DFT results

Compound; Space group; System; Method; Result; measured
MnReCl₆ (manganese rhenium chloride); No. 146; -; r2SCAN+U; "crystallographic density D_x 3.89 g cm⁻³; energy above the convex hull of competing phases 38 meV per atom"; -
A15 V₃Au; -; -; r2SCAN meta-GGA; "crystallographic density D_x 9.97 g cm⁻³; energy above the convex hull of competing phases -27 meV per atom; cohesive energy of the solid 4.48 eV atom⁻¹; DOS at E_F 1.23 per eV per atom"; -
orthorhombic EuHfO₃; -; -; r2SCAN meta-GGA; "crystallographic density D_x 9.30 g cm⁻³; energy above the convex hull of competing phases -51 meV per atom; cohesive energy of the solid 7.03 eV atom⁻¹"; -
NiCoO₃ (nickel cobalt oxide); No. 148; -; r2SCAN+rVV10; "crystallographic density D_x 6.35 g cm⁻³; energy above the convex hull of competing phases -3 meV per atom; cohesive energy of the solid 4.95 eV atom⁻¹; DOS at E_F 0.36 per eV per atom"; -
Ni2Ta9S6; P-62m; -; r2SCAN meta-GGA; "crystallographic density D_x 10.66 g cm⁻³; energy above the convex hull of competing phases -24 meV per atom; cohesive energy of the solid 6.65 eV atom⁻¹; DOS at E_F 0.33 per eV per atom"; -
CaLaNi₂Sb₂ (calcium lanthanum nickel antimonide); No. 194; -; r2SCAN meta-GGA; "crystallographic density D_x 6.41 g cm⁻³; energy above the convex hull of competing phases 45 meV per atom; cohesive energy of the solid 4.25 eV atom⁻¹; DOS at E_F 0.45 per eV per atom"; -
K₆Po₂Te; No. 139; -; r2SCAN+rVV10; "crystallographic density D_x 3.09 g cm⁻³; energy above the convex hull of competing phases 4 meV per atom; cohesive energy of the solid 2.55 eV atom⁻¹"; -
Li2ScAlO4; P2/m; -; r2SCAN meta-GGA; "crystallographic density D_x 3.42 g cm⁻³; cohesive energy of the solid 5.79 eV atom⁻¹"; -
Cs3Ag3P2; Cmcm; -; r2SCAN meta-GGA; "crystallographic density D_x 5.01 g cm⁻³; energy above the convex hull of competing phases 26 meV per atom; cohesive energy of the solid 2.56 eV atom⁻¹"; -
LuTh₂Te₇ (lutetium thorium telluride); No. 11; no spin; r2SCAN+rVV10; "crystallographic density D_x 7.83 g cm⁻³; cohesive energy of the solid 4.74 eV atom⁻¹; DOS at E_F 0.096 per eV per atom"; -
Ni₃Fe₃O₈ (nickel iron oxide); No. 12; -; r2SCAN meta-GGA; "crystallographic density D_x 5.58 g cm⁻³; energy above the convex hull of competing phases 165 meV per atom; cohesive energy of the solid 4.93 eV atom⁻¹"; -
Ag2NiO2; P-3m1; -; DFT (PBEsol); "crystallographic density D_x 8.33 g cm⁻³; DOS at E_F 0.57 per eV per atom"; -
LiZrFe₄Co₆ intermetallic; No. 123; -; DFT (PBE); "crystallographic density D_x 7.61 g cm⁻³; energy above the convex hull of competing phases 78 meV per atom; cohesive energy of the solid 4.85 eV atom⁻¹; DOS at E_F 0.38 per eV per atom"; -
Sr₃Mg₃P₄ (strontium magnesium phosphide); No. 36; -; r2SCAN+rVV10; "crystallographic density D_x 3.06 g cm⁻³; energy above the convex hull of competing phases 43 meV per atom; cohesive energy of the solid 3.70 eV atom⁻¹"; -
Ti₇Ag₄ intermetallic; No. 139; -; r2SCAN meta-GGA; "crystallographic density D_x 6.77 g cm⁻³; energy above the convex hull of competing phases 14 meV per atom; cohesive energy of the solid 4.06 eV atom⁻¹; DOS at E_F 0.71 per eV per atom"; -
Ca₄FeO₅ (calcium iron oxide); No. 166; -; r2SCAN+U+rVV10; "crystallographic density D_x 3.84 g cm⁻³; energy above the convex hull of competing phases 22 meV per atom"; -
Ti₅MoSb₂ (titanium molybdenum antimonide); No. 47; -; DFT (PBEsol); "crystallographic density D_x 7.15 g cm⁻³; DOS at E_F 1.38 per eV per atom"; -
Mg(OH)2; P41212; -; r2SCAN+D3; "crystallographic density D_x 2.66 g cm⁻³; energy above the convex hull of competing phases 33 meV per atom"; Mg(OH)2 (P-3m1): density = 2.4 g/cm³ (293 K)
Rb₂W₃Mo₃S₆ (rubidium tungsten molybdenum sulfide); No. 174; -; r2SCAN+rVV10; "crystallographic density D_x 6.51 g cm⁻³; energy above the convex hull of competing phases 29 meV per atom; cohesive energy of the solid 5.36 eV atom⁻¹"; -
Cs2ZrI4Cl2; I4/mmm; -; r2SCAN+rVV10; "crystallographic density D_x 4.34 g cm⁻³; cohesive energy of the solid 3.54 eV atom⁻¹"; -
BiAs₃Te₆; No. 166; -; r2SCAN+rVV10; "crystallographic density D_x 6.63 g cm⁻³; energy above the convex hull of competing phases 40 meV per atom; cohesive energy of the solid 2.71 eV atom⁻¹"; -
Ba2ScOsO6; P4/mmm; -; r2SCAN meta-GGA; "crystallographic density D_x 7.40 g cm⁻³; energy above the convex hull of competing phases 42 meV per atom; cohesive energy of the solid 6.08 eV atom⁻¹"; -
NaInS₂ (sodium indium sulfide); No. 166; -; r2SCAN+rVV10; "crystallographic density D_x 4.06 g cm⁻³; energy above the convex hull of competing phases -81 meV per atom; cohesive energy of the solid 3.60 eV atom⁻¹"; -
sodium tetrathiovanadate; No. 114; -; DFT (PBE); "crystallographic density D_x 2.29 g cm⁻³; energy above the convex hull of competing phases 25 meV per atom; cohesive energy of the solid 3.65 eV atom⁻¹"; -